Calculated properties

According to r2SCAN+rVV10, C3H5N9O3 (P2_1, No. 4) has a nearest-neighbour bond length d(H–O) of 0.97 angstrom, a nearest-neighbour bond length d(H–N) of 1.06 angstrom, a nearest-neighbour bond length d(C–H) of 1.09 angstrom, a nearest-neighbour bond length d(O–N) of 1.22 angstrom, a d_NN(N–N) of 1.30 angstrom and a nearest-neighbour bond length d(C–N) of 1.32 angstrom.
According to r2SCAN+rVV10, C10H8Br2N2Pb (C2/c, No. 15) has a valence-band separation E_v1 − E_v2 of 0.07 eV.
According to r2SCAN+rVV10, Cs2CdTiS4 (Fddd, No. 70) has a CBM effective mass of 4.20 m0.
At the r2SCAN level, Y3Pt2Si3 (Cmcm, No. 63) shows a product of resistivity and electron mean free path along the least favourable axis of 57.2 ×10⁻¹⁶ Ω m².
According to r2SCAN, FrNbF6 (P42/mcm) has a Nb 4d electron count per atom (filled states) of 2.2, an occupied Nb 4d band centre relative to the VBM of -2.64 eV, a F 2p electron count per atom (filled states) of 5.5 and an occupied F 2p band centre relative to the VBM of -1.13 eV.
According to r2SCAN+rVV10, La4PTeSe2 (P2/m, No. 10) has a bulk modulus B of 71 GPa.
At the r2SCAN level, Sr3PdSn3Ge2 (P-62m) shows a Pd quadrupolar coupling constant C_Q (absolute value) of 14.1 MHz, a highest-frequency Pd NQR line of 4.22 MHz, a main component V_zz of the EFG tensor at Sn of -13.8 ×10²¹ V/m², a Sn-site field-gradient asymmetry parameter of 0.27, a main component V_zz of the EFG tensor at Ge of -19.5 ×10²¹ V/m² and a Ge-site field-gradient asymmetry parameter of 0.00.
According to r2SCAN, Cu2AsO5 (Cmcm, No. 63) has a maximum integrated spin magnetization within an atomic sphere of 0.77 μB and a ΔE (lowest non-altermagnetic order minus lowest altermagnetic order) of -41 meV per magnetic atom.
According to r2SCAN, Ba2Ag6ZnSn (R-3m, No. 166) has a Fermi-level DOS including spin-orbit effects of 0.33 per eV per atom.
According to r2SCAN, La2PtGa8 (P4/mmm, No. 123) has an E_f of -0.56 eV per atom.
At the r2SCAN level, V2CoNi9 (P4/mmm, No. 123) shows a density of states at the Fermi energy of 0.41 per eV per atom.
At the r2SCAN level, fcc La (Fm-3m) shows a real part of the relative permittivity at 633 nm of -12 and an ε_2 at 633 nm of 22.